PBEsol gives monoclinic ordered Hf<sub>0.75</sub>Zr<sub>0.25</sub>O<sub>2</sub> (space group No. 10) a volume per atom of 12.4 A^3/atom.
HSE06 gives tetragonal MgInAlTe<sub>4</sub> (space group No. 82) (uniaxial strain ∥ [100]: +1%) a calculated energy band gap of 2.25 eV.
r2SCAN+D3(BJ) gives trigonal ordered CrS<sub>1.5</sub>Se<sub>0.5</sub> (space group No. 156) (remark: without LO-TO splitting) a highest phonon wavenumber at q = 0 (without LO–TO splitting) of 513 1/cm.
sX-LDA gives tetragonal Al<sub>3</sub>BN<sub>2</sub>P<sub>2</sub> (space group No. 115) a calculated energy band gap of 0.72 eV.
r²SCAN predicts that orthorhombic Cs<sub>2</sub>TeI<sub>3</sub>Cl<sub>3</sub> (space group No. 42) has an average distance from Cl to the nearest atom of 2.563 angstrom.
PET-OMat-S (machine-learned potential) predicts that hexagonal La<sub>2</sub>InCuSi<sub>2</sub> (space group No. 187) (remark: without LO-TO splitting) has a highest phonon wavenumber at q = 0 (without LO–TO splitting) of 352 1/cm.
rigid-ion Morse (force field) gives zinc silicate-III (space group No. 62) (+1% equibiaxial strain in (010)) an elastic strain energy of 0.878 meV atom⁻¹ and an average in-plane normal stress (+ tensile, − compressive) of 1.179 GPa.
PBEsol+SOC gives cubic FeIr<sub>7</sub> (space group No. 225) (remark: not the ground state) a N(E) within ~0.2 eV of E<sub>F</sub> of 1.045 states/eV per atom, a largest on-site spin moment of 2.746 μB and a magnitude of the largest atomic orbital magnetic moment of 0.111 μB.
HSE06 predicts that trigonal Sr<sub>3</sub>SSe<sub>2</sub> (space group No. 164) has a lattice parameter a of 4.377 angstrom, a unit cell dimension c of 10.73 angstrom, a crystallographic density D<sub>x</sub> of 4.224 g/cm³, an average nearest-neighbor distance of 3.085 angstrom and an average distance from Sr to its 6 nearest neighbors of 3.096 angstrom.
LDA predicts that α-lead(II) oxide (space group No. 129) (+1.6% axial strain along [100] at fixed cross-section) has a lowest optical phonon frequency at Γ (imaginary shown as negative) of 89.75 1/cm.
DD-RSH-CAM predicts that rhombohedral K<sub>2</sub>RbBiF<sub>6</sub> (space group No. 146) (+1% equibiaxial strain in (11-20)) has a calculated smallest valence-to-conduction band gap at the same k-point of 9.422 eV.
PET-OMat-S+D3(BJ) (machine-learned potential) predicts that rhombohedral In<sub>2</sub>Ga<sub>3</sub>AsP<sub>4</sub> (space group No. 160) has a lowest optical phonon frequency at Γ (imaginary shown as negative) of 35.61 1/cm, an orientation-averaged phonon thermal conductivity at 300 K of 13.48 W/(m K), an in-plane (⊥ c) lattice thermal conductivity at 300 K of 15.88 W/(m K) and a lattice thermal conductivity (κ<sub>xx</sub> + κ<sub>yy</sub> + κ<sub>zz</sub>)/3 at 300 K with one isotope per element of 13.73 W/(m K).